| Crystal | Symmetry | Functional | Remark | Wavenumber of the lowest-lying optical phonon at the Brillouin zone centre (negative if imaginary) [1/cm] |
|---|---|---|---|---|
| cubic Ru7Zr | #225 | PET-OMat-S (machine-learned potential) | - | 13.45 |
| rhombohedral Co2Lu4NiZn | #166 | SevenNet-l3i5 (machine-learned potential) | - | 59.21 |
| cubic CuNi4Se8 | #216 | PET-OMat-S (machine-learned potential) | - | 81.81 |
| monoclinic CaO3S | #14 | MACE-MPA-0 (machine-learned potential) | - | 108.2 |
| trigonal Ba3O2P2S6 | #164 | MACE-MPA-0 (machine-learned potential) | - | -31.45 |
| tetragonal Al4Ni3Rh | #123 | PBEsol | - | 127.8 |
| BaCaRh4In2 | P2/m | PET-OMat-S (machine-learned potential) | - | 21.90 |
| tetragonal FeIn5Rh4 | #123 | MACE-MPA-0 (machine-learned potential) | - | 51.12 |
| AlAu7 | P2/m | SevenNet-0 (machine-learned potential) | - | 28.21 |
| trigonal InLa2Pd6 | #164 | r2SCAN | - | 74.46 |
| hexagonal FeNTi2 | #194 | LDA | doubtful | 44.65 |
| tetragonal Al7CdSr2 | #115 | MACE-MPA-0 (machine-learned potential) | - | 64.74 |